First-principles data

With PBE, we obtain for YScAlN3 [No. 44] an a of 3.165 angstrom, a lattice constant b of 4.669 angstrom, a lattice parameter c of 9.512 angstrom, a mass density of 4.793 g/cm3, a ⟨dNN⟩ of 2.169 angstrom and an average distance between Y and its 6 nearest neighbours of 2.342 angstrom. Calculations on Ru-site Fe (site 2 of 2) in OsRu3B8 [No. 38] (1 in 9) with LDA yield an a of 4.592 angstrom, a lattice constant b of 5.653 angstrom, a lattice parameter c of 7.979 angstrom, an average bond length at the dopant site (8 nearest neighbors) of 2.110 angstrom and a ΔV/V (per-atom volumes) of -1.156 %. With PBE, we obtain for C15 YAl2 an a of 7.874 angstrom. When it is measured, a = 7.853 Å (C15). With LDA, we obtain for Br-site Se in RbKBrI [No. 160] (1 in 7) an a of 4.790 angstrom, a lattice parameter c of 23.23 angstrom, an average bond length at the dopant site (6 nearest neighbors) of 3.330 angstrom and a ΔV/V (per-atom volumes) of 0.145 %.